Calculated properties

r2SCAN-D4/SMD//B3LYP-D4 gives the TiF3-NH2 + HCl reaction in water (Ti–N cleavage, cluster model of an oxidized Ti nitride surface) (1 M pre-complexed etchant, +3 explicit H2O, new metal-ligand bond forms first) (remark: this method missed its lab check; the change with temperature is unreliable; the metal has fewer neighbors than in many solids, so may react far more easily than its film; the metal may hold too few waters; ωB97M-V's barriers on metals are below measured ones) a per-bond log10 TST rate (rate in s⁻¹) for 1 M preassociated etchant at T = 80 °C of 4.1.
HSE06 on r2SCAN geometries predicts that an O atom (bonded to 4 In; 1.70 Å from the defect) at an O vacancy (charge +2; the missing O was bonded to 3 In; nearest metals In at 2.0 Å, In at 2.1 Å, In at 2.2 Å, In at 3.4 Å and In at 3.6 Å) in amorphous In2O3 (remark: such values missed their lab check; a learned potential made the glass) has a ¹⁷O NMR quadrupolar coupling parameter C_Q of -3.13 MHz.
ωB97X-D3(BJ) gives an intermediate of the gas-phase ligand exchange MoH2(EtCp)2 + AlH3 → MoH3(EtCp) + AlH2(EtCp) (singlet, with both the old and the new bonds) an entropy minus the summed entropies of the isolated reactants, all at 1 bar and 298 K of -167.5 J/(mol K), a length of the additional Mo-Al bond between the two reactants of 3.05 Å, a Mayer bond order for the additional inter-reactant Mo-Al bond of 0.27 and a Hirshfeld charge of the first reactant fragment of 0.20 e.
rev-vdW-DF2 gives an ordered monolayer of the carboxylic acid C5H10O2 (R-COOH → RCOO* + ½ H2, R = butyl) on clean TiC(100) surface (5.36 × 10¹⁴ molecules/cm², 1 per cell) (remark: this kind of calculation missed its lab check) a height of the monolayer's topmost atom above that of the uncoated surface, excluding hydrogen atoms of 7.2 Å.
r²SCAN gives Hf migration by the vacancy mechanism in OsAl (Pm-3m) (on Al's site, paired with a vacancy of Al) (remark: not checked against measurements; activation energies built on it missed their lab check) a 3D migration barrier of 4.47 eV and a peak energy of the highest impurity–vacancy exchange step, measured from the most strongly bound impurity–vacancy pair of 4.47 eV.
ωB97M-V/SMD//B3LYP-D4 gives the aqueous cleavage of the Si-O bond of Si(OH)3-OB(OH)3⁻ (a cluster model of borosilicate glass) by OH⁻ with N(CH3)4⁺ (associative reaction path, 1 M etchant as a preformed complex, 3 added explicit waters) (remark: this method missed its lab check) a Gibbs energy change ΔG for forming the prereaction complex from the separated reactants at 25 °C of -15.6 kJ/mol, a first transition-state free energy with respect to infinitely separated reactants (silicon–oxygen bond formation and hydrogen transfer, 25 °C) of 48.5 kJ/mol, a ΔGIM relative to the sum of the isolated reactants (adduct intermediate, T = 25 °C) of 28.0 kJ/mol, a ΔG_TS2 (Si-O breaking + H transfer, T = 25 °C, relative to the free reactants) of 43.6 kJ/mol and a Gibbs free energy change from the separated reactants to the product complex at 25 °C of -5.9 kJ/mol.
r2SCAN+rVV10//rev-vdW-DF2 gives the reaction Rh(acac)3* → Rh(CH3C(O)CHC(CH2)O)(acac)2* + H* on Rh(211) precovered with 10.1 H per nm² (1.78 nm² cell, acac: acetylacetonate) (remark: the same calculation in rev-vdW-DF2 missed its lab check on clean surfaces' barriers; the slab's lower magnetic state isn't used) a transition-state energy relative to the adsorbed reactant of 0.60 eV and a change in transition-state energy from the clean surface, with both energies relative to the gas of 1.01 eV.
PBEsol ΔSCF on r2SCAN+rVV10 geometries gives a Si atom (bonded to 4 Ta of the surface) of reacted Si2Cl6 (split into ClSi (on Ta), 5 × Cl (on Ta) and Si (on Ta)) on Ta(110) (clean surface) (0.81 nm⁻² coverage) (remark: its lab check passed, but had no case like this; other products may be lower) a binding energy of the Si 2p3/2 photoemission line (zero at the Fermi level, calibrated using one measured line) of 98.12 eV.
transition-state theory on ωB97M-V//r2SCAN+rVV10 gives the reaction Ni(CO)4 → Ni(CO)3* + CO (neutral ligand's displacement) on α-cristobalite SiO2(101) with single silanols (one OH per surface Si) at 4.9 per nm² (A = 1.63 nm² per surface cell) (remark: not checked against measurements) a log10 of the rate coefficient in s⁻¹ for crossing the barrier out of the adsorbed state at 300 °C of 5.6 and a log10 of the rate coefficient in s⁻¹ for crossing the barrier out of the adsorbed state at 400 °C of 6.8.
PBE0-D3(BJ)/SMD//B3LYP-D4 gives the aqueous cleavage of the Hf-N bond of Hf(OH)3-NH2 (a cluster model of the oxidised surface of a nitride of Hf) by H2O2 (keeping its O-O bond) (3 further explicit waters, etchant at 1 mol/L, a path on which the metal first binds the new group) (remark: this method missed its lab check; includes the metal's uptake of water; the metal may hold too few waters) a Gibbs energy change ΔG for forming the prereaction complex from the separated reactants at 25 °C of -112.7 kJ/mol, a ΔG_TS1 relative to the sum of the isolated reactants (Hf–O bond making, T = 25 °C) of -72.0 kJ/mol, a Gibbs free energy at 25 °C of intermediate Int1 (after the metal binds a new ligand other than water, before bond cleavage) referenced to the infinitely separated reactants of -97.8 kJ/mol, a free energy at 25 °C of the second activated complex (2 hydrogen transfers) relative to the sum of the individual reactant free energies of -79.8 kJ/mol, a ΔG of the second intermediate vs. separated reactants (bond intact, new ligand other than H2O on the metal, 25 °C) of -112.5 kJ/mol and a Gibbs free energy change at 25 °C from the separated reactants to the third transition state (2 H transfers) of -102.1 kJ/mol.
HSE06 predicts that a near-interface V_As in a pseudomorphic Al0.25Ga0.75As/GaAs(001) heterostructure (z = 7.8 Å into Al0.25Ga0.75As, with z = 0 at interface 2, site surrounded by 1 Al and 3 Ga nearest neighbours) (remark: one site in one model; this method missed its lab check) has an isotropic 69Ga hyperfine parameter at the most spin-polarized atom in charge state -2 of 1447.0 MHz.
PBEsol on rescaled r2SCAN geometries gives I trapped at a vacancy of Ni in NiAl (Pm-3m) (I next to 8 Al and 6 Ni) (remark: not checked against measurements; the lowest interstitial has a host atom off its site, which may take a high barrier to reach; the small cell strains the interstitial, raising its energy) an interstitial I–vacancy binding energy without zero-point correction (positive = attractive) of 4.07 eV and a zero-point-corrected vacancy binding energy E_bind of interstitial I (ZPE from r2SCAN, positive when binding is favorable) of 4.07 eV.
binary-encounter-Bethe (BEB) theory on G0W0 levels//ωB97X-D3(BJ) gives gaseous Hf(GeH3)(NMe2)3 (name: tris(dimethylamido)(germyl)hafnium) (remark: not checked against measurements) a total electron-impact ionization cross section at 70 eV of 36.3 Å², a total electron-impact ionization cross section at 100 eV of 34.8 Å², a total electron-impact ionization cross section at 200 eV of 27.1 Å², a total electron-impact ionization cross section at 500 eV of 15.6 Å² and a total electron-impact ionization cross section at 1000 eV of 9.42 Å².
RPBE on r2SCAN geometries gives Ir on the Sc site in Al1 Sc1 (No. 221) (remark: not checked against measurements; may not be converged with the cell's size) a solution energy of Ir relative to bulk Ir and bulk Sc of -0.26 eV.
rev-vdW-DF2 gives SiCl3 adsorbed on Ni-terminated δ-Ni2Si(100) (axes b < a < c) precovered with 15.3 Si per nm² (1.05 nm² cell) a q_Bader(ads) of -0.32 e, an adsorption-induced work function change of 0.37 eV and an ω_max of the adsorbate (harmonic) of 531 1/cm.
r2SCAN+rVV10 gives the etch step Cl(g) → Cl (on its neighbour Si), with none of the surface's bonds parted (the first reaction of Cl• near the Ge-Si back bond of (*Si)2(*SiCl)GeCl) on Si0.5Ge0.5(100)(2×1) with one Cl per dimer atom (near the site: one Si atom starts bonded to Si at 2.35, Ge at 2.38, Ge at 2.40, Ge at 2.40 Å, 1.22 nm² cell) (remark: its electronic state is in doubt; one random arrangement of the alloy; the etchant has already bound at the start; the saddle may be that of another motion) a Si-Cl separation at the saddle point (bond formed in the reaction) of 2.76 Å and an ω_imag at the TS, lower bound on its absolute value of 17 1/cm.